Simulation summary

compound  space group  system  functional  result  experiment
AuTlI4  P2_1/c, no. 14  biaxial ε∥ = +1.5%, (001) plane  rev-vdW-DF2  a 8.376 angstrom; lattice constant b 4.930 angstrom; cell length c 13.76 angstrom; crystallographic density Dx 6.318 g/cm³; average nearest-neighbour interatomic distance 2.806 angstrom; min. I–1NN distance 2.661 angstrom  -
HgZn2Se3  Immm, no. 71  -  DFT-PBEsol  a 3.813 angstrom; lattice constant b 5.406 angstrom; cell length c 11.61 angstrom; crystallographic density Dx 7.884 g/cm³; average nearest-neighbour interatomic distance 2.626 angstrom  -
KLaSn2O6  P4/mmm, no. 123  -  DFT-PBEsol  a 4.048 angstrom; cell length c 8.176 angstrom; crystallographic density Dx 6.340 g/cm³; average nearest-neighbour interatomic distance 2.185 angstrom; min. La–1NN distance 2.685 angstrom; longest La–X distance (X = first-shell neighbor) 2.862 angstrom  -
Y2HfSiO7  Cm, no. 8  +1% strain applied along the [001] axis  DFT (LDA)  a 6.733 angstrom; lattice constant b 9.021 angstrom; cell length c 5.174 angstrom; crystallographic density Dx 5.337 g/cm³; average nearest-neighbour interatomic distance 1.841 angstrom; min. Si–1NN distance 1.630 angstrom  -
SnPtSSe3  Pm  -  r2SCAN+D3(BJ)  a 5.698 angstrom; lattice constant b 3.734 angstrom; cell length c 6.437 angstrom; crystallographic density Dx 7.069 g/cm³; average nearest-neighbour interatomic distance 2.496 angstrom; conventional unit cell angle β 91.50 °  -
Ir2Sn  P6_3/mmc, no. 194  at a pressure of 10 GPa  DFT-PBEsol  a 4.415 angstrom; cell length c 5.500 angstrom; crystallographic density Dx 18.00 g/cm³; average nearest-neighbour interatomic distance 2.616 angstrom; Ir-site bond distance averaged over the first neighbor shell 2.831 angstrom  -
SrMnSi2  I4/mmm, no. 139  at a pressure of 4 GPa  DFT-PBE  a 3.751 angstrom; cell length c 22.80 angstrom; crystallographic density Dx 4.114 g/cm³; average nearest-neighbour interatomic distance 2.611 angstrom  -
SrAl2PbO6  P4/mmm  at 1.5 GPa  DFT-r2SCAN  a 3.777 angstrom; cell length c 7.456 angstrom; crystallographic density Dx 6.944 g/cm³; average nearest-neighbour interatomic distance 2.028 angstrom; min. Pb–1NN distance 2.599 angstrom; longest Pb–X distance (X = first-shell neighbor) 2.671 angstrom  -
Rb2Au2Zr2PN3  Fmm2  -  DFT-PBEsol  a 7.064 angstrom; lattice constant b 8.630 angstrom; cell length c 16.37 angstrom; crystallographic density Dx 5.460 g/cm³; average nearest-neighbour interatomic distance 2.223 angstrom  -
HfGeTi2O8  Pmm2, no. 25  -  r2SCAN+rVV10  a 3.095 angstrom; lattice constant b 3.684 angstrom; crystallographic density Dx 6.045 g/cm³; average nearest-neighbour interatomic distance 1.887 angstrom; min. Ti–1NN distance 1.826 angstrom; longest Ti–X distance (X = first-shell neighbor) 1.957 angstrom  -
ZrMn4P2  P4_2/mnm, no. 136  -  DFT-PBE  a 6.865 angstrom; cell length c 3.651 angstrom  -
RbKBrI  P4/mmm, no. 123  -  DFT-PBE  a 5.011 angstrom; cell length c 7.210 angstrom; crystallographic density Dx 3.039 g/cm³; average nearest-neighbour interatomic distance 3.543 angstrom; min. Br–1NN distance 3.543 angstrom; longest Br–X distance (X = first-shell neighbor) 3.605 angstrom  -
Pr2TiAlO6  R-3  -  DFT-PBE  a 5.482 angstrom; cell length c 13.27 angstrom; crystallographic density Dx 6.532 g/cm³; average nearest-neighbour interatomic distance 2.031 angstrom; min. Pr–1NN distance 2.474 angstrom; longest Pr–X distance (X = first-shell neighbor) 2.474 angstrom  -
Co2SSb2O  Pm, no. 6  biaxial ε∥ = -0.75%, (010) plane  DFT-PBE  a 4.665 angstrom; lattice constant b 3.592 angstrom; cell length c 5.678 angstrom; crystallographic density Dx 7.146 g/cm³; average nearest-neighbour interatomic distance 2.209 angstrom; min. S–1NN distance 2.200 angstrom  -
Ce4AuCdCu2  Pmmm, no. 47  -  DFT-PBE  a 4.270 angstrom; lattice constant b 6.466 angstrom; cell length c 6.549 angstrom; crystallographic density Dx 9.156 g/cm³; average nearest-neighbour interatomic distance 2.963 angstrom  -
TlSbO2  P4mm  -1.5% biaxial strain in the (001) plane  PBE+D3(BJ)  a 3.744 angstrom; cell length c 5.256 angstrom; crystallographic density Dx 8.074 g/cm³; average nearest-neighbour interatomic distance 2.200 angstrom; min. Tl–1NN distance 2.526 angstrom; longest Tl–X distance (X = first-shell neighbor) 2.526 angstrom  -
Ge11Si  Cm, no. 8  -  DFT-PBE  a 21.05 angstrom; lattice constant b 4.060 angstrom; cell length c 7.015 angstrom; crystallographic density Dx 4.856 g/cm³; average nearest-neighbour interatomic distance 2.471 angstrom; conventional unit cell angle β 109.4 °  -
hcp lanthanum  -  biaxial ε∥ = +3%, (0001) plane  DFT (LDA)  a 3.673 angstrom; cell length c 5.764 angstrom; crystallographic density Dx 6.849 g/cm³; average nearest-neighbour interatomic distance 3.578 angstrom; min. La–1NN distance 3.578 angstrom; longest La–X distance (X = first-shell neighbor) 3.673 angstrom  unstrained La (hcp, P63/mmc): density = 6.17 g/cm³
Ga5PAs4  I-4, no. 82  -  DFT (LDA)  a 8.801 angstrom; cell length c 5.567 angstrom; crystallographic density Dx 5.232 g/cm³; average nearest-neighbour interatomic distance 2.385 angstrom  -
WTi2VO8  C2/m, no. 12  biaxial ε∥ = -0.5%, (010) plane  DFT-PBE  a 9.350 angstrom; lattice constant b 5.955 angstrom; cell length c 4.675 angstrom; crystallographic density Dx 5.851 g/cm³; average nearest-neighbour interatomic distance 1.956 angstrom; min. O–1NN distance 1.939 angstrom  -
GeSi2O6  C222, no. 21  biaxial ε∥ = -0.5%, (001) plane  DFT (LDA)  a 5.085 angstrom; lattice constant b 8.940 angstrom; cell length c 5.681 angstrom; crystallographic density Dx 2.891 g/cm³; average nearest-neighbour interatomic distance 1.620 angstrom; min. O–1NN distance 1.605 angstrom  -
ScInSiGeO7  P1, no. 1  -  DFT-r2SCAN  a 4.825 angstrom; lattice constant b 5.456 angstrom; cell length c 5.459 angstrom; crystallographic density Dx 4.576 g/cm³; average nearest-neighbour interatomic distance 1.753 angstrom; min. Ge–1NN distance 1.738 angstrom  -
Mn3ZnF8  P-42m, no. 111  -  DFT-PBEsol  a 5.166 angstrom; cell length c 5.171 angstrom; crystallographic density Dx 4.598 g/cm³; average nearest-neighbour interatomic distance 2.056 angstrom; min. Mn–1NN distance 2.131 angstrom; longest Mn–X distance (X = first-shell neighbor) 2.365 angstrom  -
In5P3As2  Cm, no. 8  -1% strain applied along the [001] axis  DFT-r2SCAN  a 14.03 angstrom; lattice constant b 4.245 angstrom; cell length c 10.27 angstrom; crystallographic density Dx 5.086 g/cm³; average nearest-neighbour interatomic distance 2.568 angstrom; min. As–1NN distance 2.623 angstrom  -